C15H15N3O2 (P-1), 4 GPa by rVV10 => harmonic average of the effective mass of holes over crystal directions 2.240 m_0